formula	space group	functional	result	experiment
trigonal BeB2C2	#156	DFT-r2SCAN	density 2.25 g/cm³; cohesive energy 6.27 eV/atom; states at Fermi level 0.09 per eV per atom	-
tetragonal Cs2NaAgCl6	#139	r²SCAN+rVV10	density 3.55 g/cm³; energy above competing phases 53 meV/atom; cohesive energy 2.96 eV/atom	-
rhombohedral Sc2Ni6Be11	#166	DFT-r2SCAN	density 4.68 g/cm³; cohesive energy 4.39 eV/atom; states at Fermi level 0.459 per eV per atom	-
TiMo2N3	P-3m1	DFT-PBE	density 7.85 g/cm³; energy above competing phases 188 meV/atom; cohesive energy 6.27 eV/atom; states at Fermi level 0.49 per eV per atom	-
orthorhombic Zr3Rh	#63	DFT-r2SCAN	density 7.49 g/cm³; cohesive energy 6.07 eV/atom; states at Fermi level 0.978 per eV per atom	Zr3Rh (amorphous): density 7.5 g/cm³ (melt-spun metallic glass, nominal composition)
BaZnF4	I41/a	DFT-r2SCAN	density 4.64 g/cm³; energy above competing phases 47 meV/atom; cohesive energy 4.53 eV/atom	-
trigonal LiAl3O2N2	#164	DFT-r2SCAN	density 3.20 g/cm³; energy above competing phases 149 meV/atom; cohesive energy 5.60 eV/atom	-
Ga2HfS4	P3m1	r²SCAN+rVV10	density 4.78 g/cm³; energy above competing phases 4 meV/atom; cohesive energy 4.79 eV/atom	-